Simulation summary

According to r2SCAN meta-GGA, a (101) slab of Nd₃ReO₇ (Cmcm, orthorhombic) (top layer half a plane of O, then O and O) has an outward shift δz of outer O atoms with respect to mid-slab of -0.26 Å.
According to r2SCAN meta-GGA, a (210) slab of antiperovskite Ca₃SnO (top layer half a plane of CaSn, then Ca₂O) has an outward shift δz of outer Ca atoms with respect to mid-slab of -0.29 Å and an outward shift δz of outer Sn atoms with respect to mid-slab of -0.19 Å.
According to r2SCAN meta-GGA, a (110) slab of tetragonal indium sulphide (top layer half a plane of In₃S₆, then In) has an outward shift δz of outer In atoms with respect to mid-slab of -0.31 Å.
According to r2SCAN+U, a (202̄1) slab of 2H-barium nickelate (top layer half a plane of Ni, then O) has an outward shift δz of outer Ni atoms with respect to mid-slab of -0.27 Å.
According to r2SCAN meta-GGA, a (101) slab of scheelite-type zirconium orthosilicate (top layer O, then Si, O, O and ZrO) has an outward shift δz of outer O atoms with respect to mid-slab of 0.01 Å.
According to r2SCAN+rVV10, a (100) slab of Cs₂AgCl₃ (Pnma, orthorhombic) (top layer Cs, then Cl) has an outward shift δz of outer Cs atoms with respect to mid-slab of -0.23 Å.
According to r2SCAN meta-GGA, a (110) slab of ordered CoGa₀.₇₅Al₀.₂₅ (P4/mmm, tetragonal) (top layer Co₄Ga₃Al, then Co₄Ga₃Al) has an outward shift δz of outer Co atoms with respect to mid-slab of -0.01 Å, an outward shift δz of outer Ga atoms with respect to mid-slab of 0.13 Å and an outward shift δz of outer Al atoms with respect to mid-slab of -0.03 Å.
At the r2SCAN meta-GGA level, a (100) slab of LaPdAl₄ (Cmcm, orthorhombic) (top layer LaPdAl₄, then LaPdAl₄) shows an outward shift δz of outer La atoms with respect to mid-slab of 0.13 Å and an outward shift δz of outer Pd atoms with respect to mid-slab of -0.07 Å.
According to r2SCAN meta-GGA, a (100) slab of LaIrO₃ (Pnma, orthorhombic) (top layer 2 O, then La) has an outward shift δz of outer O atoms with respect to mid-slab of -0.11 Å.
According to r2SCAN meta-GGA, a (010) slab of LaSn₂ (Cmmm, orthorhombic) (top layer Sn, then La) has an outward shift δz of outer Sn atoms with respect to mid-slab of -0.80 Å.
At the r2SCAN meta-GGA level, the (101) surface of CaCo2As2 (I4/mmm) (ending in half a plane of Ca over Co) shows an outward shift δz of outer Ca atoms with respect to mid-slab of -0.27 Å.
According to r2SCAN meta-GGA, the (010) surface of SrIn (Fdd2) (ending in Sr over Sr and 2 In) has an outward shift δz of outer Sr atoms with respect to mid-slab of 0.00 Å.
At the r2SCAN meta-GGA level, a (100) slab of LaInO (P4/nmm, tetragonal) (top layer LaInO, then LaInO) shows an outward shift δz of outer La atoms with respect to mid-slab of -0.11 Å, an outward shift δz of outer In atoms with respect to mid-slab of -0.88 Å and an outward shift δz of outer O atoms with respect to mid-slab of 0.02 Å.
According to r2SCAN+rVV10, the (103) surface of SrZnBi2 (I4/mmm) (ending in half a plane of Bi over Sr) has an outward shift δz of outer Bi atoms with respect to mid-slab of 0.08 Å.
According to r2SCAN meta-GGA, a (110) slab of yttrium carbodiimide (C2/m, monoclinic) (top layer CN₂, then Y) has an outward shift δz of outer C atoms with respect to mid-slab of -0.10 Å.
According to r2SCAN meta-GGA, a (101̄) slab of MoMn₂P₁₂ (C2/c, monoclinic) (top layer P, then 3 P) has an outward shift δz of outer P atoms with respect to mid-slab of 0.12 Å.
At the r2SCAN meta-GGA level, a (111) slab of Gd₄Zr₃O₁₂ (P1̄, triclinic) (top layer O, then O and O) shows an outward shift δz of outer O atoms with respect to mid-slab of -0.48 Å.
At the r2SCAN+rVV10 level, a (111) slab of Ba₃SiI₂ (Fddd, orthorhombic) (top layer Ba, then I) shows an outward shift δz of outer Ba atoms with respect to mid-slab of -0.30 Å.
According to r2SCAN meta-GGA, the (110) surface of CaSiP2 (I-42d) (ending in P over CaSi) has an outward shift δz of outer P atoms with respect to mid-slab of 0.19 Å.
At the r2SCAN meta-GGA level, the (001) surface of Sc2NiSi2 (C2/m) (ending in Sc over Si) shows an outward shift δz of outer Sc atoms with respect to mid-slab of -0.04 Å.
At the r2SCAN meta-GGA level, a (100) slab of jadeite (NaAlSi₂O₆) (C2/c, monoclinic) (top layer half a plane of NaAl, then O) shows an outward shift δz of outer Na atoms with respect to mid-slab of 0.00 Å and an outward shift δz of outer Al atoms with respect to mid-slab of -1.30 Å.
According to r2SCAN meta-GGA, a (001) slab of YMoN₃ (C2/c, monoclinic) (top layer N, then 2 N) has an outward shift δz of outer N atoms with respect to mid-slab of -0.25 Å.
At the r2SCAN meta-GGA level, a (110) slab of Hf₄FeCo (I422, tetragonal) (top layer half a plane of Hf, then Hf) shows an outward shift δz of outer Hf atoms with respect to mid-slab of -0.30 Å.
At the r2SCAN+rVV10 level, a (201̄) slab of Sn₂Te₅ (C2/m, monoclinic) (top layer Te, then Te and Sn) shows an outward shift δz of outer Te atoms with respect to mid-slab of -0.44 Å.
According to r2SCAN+rVV10, a (001) slab of Ba₂SiTe₂Se₂ (P2₁/m, monoclinic) (top layer Ba, then Te) has an outward shift δz of outer Ba atoms with respect to mid-slab of -0.40 Å.
According to r2SCAN meta-GGA, the (0001) surface of Pt3B2 (R-3c) (ending in B over 3 Pt) has an outward shift δz of outer B atoms with respect to mid-slab of -0.47 Å.
According to r2SCAN meta-GGA, a (001) slab of ordered Hf₀.₅Ti₀.₅O₂ (P1̄, triclinic) (top layer O, then O and Hf) has an outward shift δz of outer O atoms with respect to mid-slab of -0.03 Å.
According to r2SCAN meta-GGA, a (101) slab of LuTiSi (P4/nmm, tetragonal) (top layer half a plane of Si, then Ti) has an outward shift δz of outer Si atoms with respect to mid-slab of -0.15 Å.
According to r2SCAN meta-GGA, a (331) slab of Cs₂PtH₆ (Fm3̄m, cubic) (top layer 2 H, then Cs) has an outward shift δz of outer H atoms with respect to mid-slab of -0.12 Å.
According to r2SCAN meta-GGA, a (112) slab of MgAu₅Ga (P4/mmm, tetragonal) (top layer 2 Au, then MgAuGa) has an outward shift δz of outer Au atoms with respect to mid-slab of -0.02 Å.
According to r2SCAN meta-GGA, a (101̄0) slab of BaCaAu₂In₂ (P3̄m1, trigonal) (top layer half a plane of BaCa, then AuIn) has an outward shift δz of outer Ba atoms with respect to mid-slab of -0.59 Å and an outward shift δz of outer Ca atoms with respect to mid-slab of -0.23 Å.
According to r2SCAN meta-GGA, the (001) surface of Sc3NiSi3 (C2/m) (ending in ScSi over Sc) has an outward shift δz of outer Sc atoms with respect to mid-slab of -0.01 Å and an outward shift δz of outer Si atoms with respect to mid-slab of 0.07 Å.